First-principles data

Calculations on the gas-phase reaction Ge(NEt2)4 → Ge(NHEt)(NEt2)3 + C2H4 with r2SCAN-D4//PBE0-D3(BJ) (remark: not checked against measurements) yield a ΔH_298K for the reaction of 74.5 kJ mol⁻¹.
With optB88-vdW//rev-vdW-DF2, we obtain for the reaction Cu(P(CH3)3)(Cp)* → Cu(cyclo[CCHCHCHCH])(P(CH3)3)* + H* on Al-terminated θ-CuAl2(001) (remark: the same calculation in rev-vdW-DF2 missed its lab check) an activation energy (E_a) relative to the adsorbed reactant state of 1.09 eV and a transition-state energy referenced to the vapor-phase reactant of -0.85 eV.
With r2SCAN, we obtain for an O atom (bonded to 3 Zn; 3.35 Å from the defect) at an O vacancy (charge +2; the missing O was bonded to 2 Ga and 2 Zn; nearest metals Ga at 1.8 Å, Ga at 2.4 Å, Zn at 2.5 Å, Zn at 2.8 Å and Zn at 2.8 Å) in amorphous Ga-Zn oxide (Ga:Zn = 1:1) (remark: such values missed their lab check; a learned potential made the glass; includes a lasting rearrangement of the glass) a ¹⁷O quadrupole coupling constant (C_Q) of 3.68 MHz and an EFG asymmetry parameter η of 0.83.
Calculations on scandium-doped wurtzite AlN (12.5% of cation sites) (stress-free, Al42Sc6N48 SQS supercell, one configuration) with HSE06 on r2SCAN+rVV10 geometries (remark: this method missed its lab check) yield a calculated bandgap (counting any defect levels) of 5.4 eV.
Calculations on electron ionization of gaseous TiF3(NH2) with neutral loss of TiF3 to leave NH2⁺ and 2 free electrons with B2GP-PLYP-D3(BJ)//ωB97X-D3(BJ) (remark: not checked against measurements) yield a minimum energy thermochemically required for the reaction at 0 K of 14.64 eV.
With ωB97X-D3(BJ), we obtain for gaseous ZnMe(iPr) (name: isopropyl(methyl)zinc) a shortest centre–ligand Zn–C bond distance of 1.946 Å, a largest Zn–C separation between centre and ligand of 1.963 Å and an angle C-Zn-C of 180 deg.
Calculations on the Σ89 (994)[1-10] symmetric tilt grain boundary in bcc Mo with r2SCAN yield a minimum Mo–Mo separation of 2.40 Å.
With ωB97M-V//r2SCAN+rVV10, we obtain for the reaction Al(CF3COO)2* + CF3COOH(g) → Al(CF3COO)3* + H* (on O) at a top Al atom (originally bonded to 3 O) on clean (0001)-oriented α-Al2O3 slab (lateral cell area of 1.37 nm²) (remark: not checked against measurements; a state may be metastable) a ΔE_rxn for the ligand-uptake step of -2.41 eV.
With rev-vdW-DF2, we obtain for AlH3(N(CH3)3) adsorbed on Al-terminated Al3Ta(110) precovered with 3.6 N(CH3)2 per nm² (simulation cell of 1.4 nm² in the surface plane) (remark: this method missed its lab check on clean surfaces; an adsorbed state may be short-lived; it binds differently on the clean surface) a change in adsorption energy relative to the clean surface (positive = weaker binding) of 1.09 eV.
Calculations on the gas-phase dissociative ionization e⁻ + HNMe2 → NMe2 + H⁺ + 2 e⁻ (parent molecule: dimethylamine) with B2GP-PLYP-D3(BJ)//ωB97X-D3(BJ) (remark: this method's mean absolute error is over its lab check's limit) yield a minimum energy thermochemically required for the reaction at 0 K of 17.44 eV.
Calculations on Au2Ca5 (C2/c) (crystal structure from r²SCAN, cell edges b, c, a in order of increasing length) with LAK yield a resistivity times electron mean free path (same λ for all states, from the directional mean of the conductivity) of 21.5 ×10⁻¹⁶ Ω m².
With HSE06, we obtain for the N_O defect in a-In-Ga-Zn-O with a cation ratio of In:Ga:Zn = 2:1:1 (O site originally coordinated by Zn (1.94 Å) and three In (2.12, 2.14 and 2.19 Å)) (remark: a learned potential made the glass; not checked against measurements, and a related check on crystals missed; one site in one model) a ΔE_rxn of O vacancy filling (½N2 reference, charge 0 → -1, E_F = E_C, negative when favored) of 0.31 eV and a ΔE_rxn of O vacancy filling (½N2 reference, charge +2 → -1, E_F = E_C, negative when favored) of 0.04 eV.
With ωB97M-V/SMD//B3LYP-D4, we obtain for the aqueous cleavage of the Si-F bond of SiF3-F by H3PO4 (3 further explicit waters, etchant at 1 mol/L, associative path) (remark: this method missed its lab check) an electronic energy change on forming the reactant complex from the isolated reactants of -27.7 kJ mol⁻¹, an E_el(TS1) − E_el(separated reactants) for Si–O bond formation with H transfer of -23.6 kJ mol⁻¹, a relative electronic energy of the first intermediate (adduct, separated reactants = 0) of -70.5 kJ mol⁻¹, an electronic energy of the second transition state (formation of the Si–O bond) with respect to the isolated reactants of -55.2 kJ mol⁻¹, a relative electronic energy of the second intermediate (adduct, separated reactants set to zero) of -89.8 kJ mol⁻¹ and an electronic energy of TS3 (Si–F bond cleavage and H transfer) relative to separated reactants of -23.9 kJ mol⁻¹.
With ωB97M-V//ωB97X-D3(BJ), we obtain for the gas-phase dissociative electron attachment e⁻ + MeC≡CMe → CH3CC + CH3⁻ (parent molecule: 2-butyne) (remark: not checked against measurements) a minimum energy thermochemically required for the reaction at 0 K of 5.48 eV.
With B3LYP-D4/C-PCM, we obtain for the third transition state in the aqueous cleavage of the Si-Si bond of SiH2-SiH2 in the ring SiH2(SiH2)3 (a cluster model of amorphous silicon) by HF (3 further explicit waters, etchant at 1 mol/L, associative path; at this point: 2 H transfers) a Si–Si(leaving group) distance of 4.609 Å and a modulus of the imaginary frequency ω_i of 559 cm^-1.
With HSE06 (partly with r2SCAN force constants) + T-matrix and Boltzmann transport, we obtain for a magnesium interstitial in 4H-silicon carbide (polytype 4H, defect charge +2, defect conc. 1E20/cm3, excl. free-carrier scattering) (remark: the same calculation in r2SCAN missed its lab check on dopants that give free carriers; the defect's scattering is probably a little low; from a small supercell, whose images affect the defect strongly) an average inverse relaxation time for phonon-defect scattering at 2 THz (force-constant change ΔK only) of 0.052 ns⁻¹, an average inverse relaxation time for phonon-defect scattering at 3 THz (force-constant change ΔK only) of 0.28 ns⁻¹, an average inverse relaxation time for phonon-defect scattering at 4 THz (force-constant change ΔK only) of 0.95 ns⁻¹, an average inverse relaxation time for phonon-defect scattering at 6 THz (force-constant change ΔK only) of 6.4 ns⁻¹, an average inverse relaxation time for phonon-defect scattering at 8 THz (force-constant change ΔK only) of 53 ns⁻¹ and an average inverse relaxation time for phonon-defect scattering at 12 THz (force-constant change ΔK only) of 160 ns⁻¹.
With HSE06+rVV10 on r2SCAN+rVV10 geometries, we obtain for a single K adatom on freestanding graphene with a divacancy passivated by 4 H atoms, one per edge atom (remark: the same calculation in r2SCAN+rVV10 missed its lab check) an E_b at the lowest-energy site, relative to the free atom (positive = bound) of 1.46 eV, a saddle-point energy for passing through, measured from the free-atom limit of 3.36 eV, a ΔE at the most stable site, relative to an adatom on the defect-free sheet of -0.12 eV and a transition-state energy for passing through the sheet, relative to an adatom on the pristine sheet of 4.69 eV.
Calculations on an O atom (bonded to 2 Ga and 1 Zn; 3.72 Å from the defect) at an O vacancy holding one H (charge -1; as H on metal; the missing O was bonded to 1 In, 1 Ga and 1 Zn; nearest metals In at 1.7 Å, Ga at 1.8 Å, Zn at 2.1 Å, Zn at 2.8 Å and Ga at 3.1 Å) in amorphous InGaZnO4 cooled from the melt at 3 K/ps with HSE06 on r2SCAN geometries (remark: such values missed their lab check; a learned potential made the glass; metals trap two of the electrons, and in HSE06 such forms are almost never as stable as charge +1) yield a ¹⁷O quadrupole coupling constant (C_Q) of 4.90 MHz.
Calculations on the reaction PH3(g) → PH2* + H* (dissociative adsorption) at the two atoms of one dimer (bare Si and bare Si) on clean Si(001)-(2×1) under −3.0% biaxial strain (2.22 nm² slab cell) with r2SCAN+rVV10 (remark: not checked against measurements) yield a pre-reaction adsorption energy, negative when bound of -1.30 eV and an energy change on going from the separated reactants to the product of -2.31 eV.
Calculations on La,F-codoped t-ZrO2 (P42/nmc) with 12.5% La on the cation sublattice and 6.25% F on the anion sublattice (stress-free, Zr28La4O60F4 SQS supercell, one configuration) with r2SCAN+rVV10 (remark: the tetragonal cell is distorted, and is tetragonal only on average) yield a crystal density of 6.101 g/cm3 and an effective frequency of the polar phonons of 234 cm^-1.
With PBE0-D3(BJ) on r2SCAN+rVV10 geometries, we obtain for the reaction Al-N + NH3 → Al-NH2 + H-N of one molecule with one Al-N bond in AlN (amorphous) (at one 2.06 Å bond picked as typical, with the attacked Al bonded to 4 N, and the leaving N to 5 Al at angles of 90°, 96°, 110° and 154° to the bond) (remark: the same calculation in r2SCAN+rVV10 missed its lab check on reaction energies; a learned potential made the glass; other bonds change too; the search is unsure in glasses with a metal; the molecule falls apart with no barrier; includes a lasting rearrangement of the glass) a net reaction energy E_rxn (reference: molecule in vacuum and empty glass matrix, negative values favorable) of 2.63 eV.
With PBE0-D3(BJ)//ωB97X-D3(BJ), we obtain for I⁻ formation from gaseous TaCl2I by electron-induced ion-pair dissociation, leaving TaCl2⁺ (remark: not checked against measurements; a ground state's spin is unsure) a minimum energy thermochemically required for the reaction at 0 K of 8.13 eV.
With PBEsol, we obtain for polar orthorhombic (Pca21) ZrO2 with Y on 6.25% of the cation sites and compensating vacancies on 1.56% of the O sites ((111) film at -2% biaxial strain, one quasi-random Zr30Y2O63 cell) (remark: not checked against measurements) a calculated bandgap (counting any defect levels) of 3.3 eV.
Calculations on a germanium dopant on a titanium site in anatase (titania) (charge +1, spin 1/2, about Cs symmetry, nucleus: O with 1 Ge at 1.97 Å and 2 Ti at 2.09 to 2.30 Å, with the most spin) with r2SCAN on HSE06 geometries yield a quadrupolar coupling constant χ of oxygen-17 of -11.9 MHz and a Voronoi atomic spin population ρ of 0.793 electrons.